First-principles data

* MgGeN2 (I-42d, #122), substitutional lithium on the magnesium site (Li_Mg): DD-RSH-CAM (remark: further charges may be stable) transition level above valence band (0/-1) 1.51 eV, transition level below conduction band (0/-1) 3.10 eV
* ScSb3Te6 (R-3m), interstitial Te: hybrid DFT (HSE06) (remark: further charges may be stable) transition level above valence band (+4/0) 0.26 eV, transition level below conduction band (+4/0) 0.76 eV
* cubic Y2O3, substitutional phosphorus on the yttrium site (P_Y), site 24d at 0.28 0 0.25: DD-RSH-CAM (remark: further charges may be stable) transition level above valence band (+2/0) 4.95 eV, transition level below conduction band (+2/0) 2.10 eV
* BaMgF4 (Cmc21, #36), fluorine vacancy (V_F), site 4a at 0 0.48 0.35: r2SCAN with HSE06 band edges transition level above valence band (+1/0) 7.64 eV, transition level below conduction band (+1/0) 1.67 eV, transition level above valence band (0/-1) 7.95 eV, transition level below conduction band (0/-1) 1.36 eV